* tetragonal Ir₂VSi (#123): DFT-r2SCAN DOS at the Fermi level (SOC included) 0.38 per eV per atom, E_coh with spin-orbit coupling 6.13 eV/atom
* TiV4W5 (P4/mmm): DFT-r2SCAN DOS at the Fermi level (SOC included) 1.00 per eV per atom, E_coh with spin-orbit coupling 6.14 eV/atom
* triclinic CuAu₈Al₂ (#2): DFT-r2SCAN DOS at the Fermi level (SOC included) 0.27 per eV per atom
* hexagonal SrPdTe (#187): r2SCAN+rVV10 DOS at the Fermi level (SOC included) 0.11 per eV per atom